Calculations on HfZr3C3N [C2/m] with PET-MAD-S 1.6 (machine-learned potential) yield a volume of 12.7 Å³/atom. With CHGNet 0.3.0 (machine-learned potential), we obtain for a (100)-oriented In4GaAs5 surface [Imm2, no. 44] (8.6 Å thick layer) a surface energy of 0.16 J/m2. Calculations on a (010)-oriented wolframite-type MgWO4 surface [P2/c, no. 13] (11.5 Å thick layer) with MACE-MPA-0 (machine-learned potential) yield a surface energy of 0.62 J/m2. Calculations on the Bi_S defect in WS2 [P63/mmc, no. 194] (substitution level 1/16) with r²SCAN+D3(BJ) (remark: doubtful: it includes the strain energy of another functional's geometry) yield a substitution energy of 3.19 eV. With optB86b-vdW+U, we obtain for a (100)-oriented TiWO4 surface [I-4m2, no. 119] (7.8 Å thick layer) (remark: doubtful: it includes the strain energy of another functional's geometry) a surface energy of 1.19 J/m2. With rigid-ion Morse (force field), we obtain for Zn2SnGeO6 [R3, no. 146] a bulk modulus of 165 GPa. Calculations on an atomically thin sheet of MoSTe [R3m, no. 160] (2 monolayers) with PBE+D3(BJ) yield a cleavage energy of 0.80 J/m2. Calculations on the B_i^0 defect in AlB2-type NbB2 (24-atom simulation cell) with r2SCAN meta-GGA yield a density of states within about 0.4 eV of the Fermi level of 0.282 states/eV per atom. With DFT (PBEsol), we obtain for a (100)-oriented TiTaO4 surface [I-4m2, no. 119] (7.9 Å thick layer) a work function of 3.69 eV. With DFT (PBE), we obtain for a (010)-oriented CuAu surface [C2/m, no. 12] (9.6 Å thick layer) a work function of 4.68 eV. With MACE-MPA-0 (machine-learned potential), we obtain for TiGe2O6 [C222, no. 21] a highest zone-centre vibration of the computed cell of 913.5 cm⁻¹. With r²SCAN+rVV10, we obtain for PtNiCu2Al4 [Pmm2, no. 25] a density of states within about 0.4 eV of the Fermi level of 0.239 states/eV per atom. Calculations on Bi substituting for Si (site 2 of 2) in 4H-SiC [P63mc] (1 in 16) with r2SCAN meta-GGA yield a substitution energy of 6.97 eV. With PET-OMat-S (machine-learned potential), we obtain for the Va_Al^0 defect in AlSb [P3m1, no. 156] (in-plane strain: +1% biaxial, plane: (0001), cell size: 36 atoms, μ_Al at the Al-rich limit) a defect formation energy of 2.56 eV. With DFT (PBE), we obtain for the Ti_In^0 defect in Ti2InC [P63/mmc, no. 194] (32-atom simulation cell) a density of states within about 0.4 eV of the Fermi level of 0.560 states/eV per atom. Calculations on a (11-20)-oriented wurtzite AlN surface (4.7 Å thick layer) with AM05 yield an ionization energy of 5.43 eV. Experimentally, AlN (P63mc) has an ionisation energy of 9.5 eV (air-exposed epitaxial film, unchanged after sputter and anneal, synchrotron ARUPS). With r2SCAN meta-GGA, we obtain for Cu2Se [Cmcm, no. 63] a density of states within about 0.4 eV of the Fermi level of 0.057 states/eV per atom. Calculations on PTaO4 [Cmmm, no. 65] with HSE06 hybrid DFT yield a calculated band gap of 0.00 eV. With r2SCAN meta-GGA, we obtain for Nb4SiCN2 [I4/mmm] a density of states within about 0.4 eV of the Fermi level of 0.505 states/eV per atom. Calculations on a (10-10)-oriented LaScO3 surface [P63/mmc, no. 194] (6.5 Å thick layer) with DFT (PBEsol) yield a surface energy of 0.71 J/m2. With HSE06 hybrid DFT, we obtain for SnSi4C5 [P3m1, no. 156] a calculated widest gap near the Fermi level of 1.518 eV and a calculated gap between filled and empty levels of 1.518 eV. Calculations on MgCd4ZnSe3S3 [Pm, no. 6] with MACE-MPA-0 (machine-learned potential) yield a volume of 26.5 Å³/atom. With DFT (PBEsol), we obtain for NaCl-type YAs a lattice constant a of 5.746 Å. In the lab, YAs (Fm-3m) shows a = 5.786 Å (NaCl type). With r2SCAN meta-GGA, we obtain for a (0001)-oriented rhombohedral Sb surface [R-3m, no. 166] (18.4 Å thick layer) a work function of 4.25 eV. When Sb (R-3m) is measured, the work function is 4.55 eV (polycrystal, preferred literature value).